Simulation summary

- Cr$_2$HF (P$\bar{4}$m2), at 1.5 GPa: GGA-PBEsol (remark: not the ground state) magnetic moment per atom 1.32 μB/atom
- CoFe (Cmmm): GGA-PBE magnetic moment per atom 2.16 μB/atom; vs experiment: CoFe (Pm-3m): saturation moment per atom = 2.5 μB (0 K)
- CrTi6C4Al (P-6m2), +0.5% biaxial strain in the (0001) plane: GGA-PBE magnetic moment per atom 0.18 μB/atom
- CuMn2BiTe4 (Cm): LDA magnetic moment per atom 1.25 μB/atom